Calculations on Zn on B's site in zinc-blende BN (charge 0, spin 1/2, about C3v symmetry, nucleus: N with 3 B at 1.53 Å and 1 Zn at 1.86 Å, with the most spin) with PBEsol on HSE06 geometries yield an a_iso(¹⁴N) of 7.43 MHz, a ¹⁴N anisotropic hyperfine constant b (A∥ = a + 2b) of 14.2 MHz, a ¹⁴N quadrupole coupling constant e²qQ/h of 0.62 MHz and a local spin population from Voronoi analysis of 0.248 electrons. With DD-PBE0 on HSE06 geometries, we obtain for the germanium–fluorine complex (Ge_Ga–Fᵢ) in gallium nitride (charge +1, spin 1/2, about C1 symmetry, nucleus: N with 3 Ga at 1.89 to 1.95 Å and 1 F at 2.15 Å, with the most spin) (remark: this charge is never the stable one) an a_iso(¹⁴N) of 29.4 MHz, a ¹⁴N anisotropic hyperfine constant b (A∥ = a + 2b) of 38.5 MHz, a ¹⁴N quadrupole coupling constant e²qQ/h of 3.95 MHz and a local spin population from Voronoi analysis of 0.791 electrons.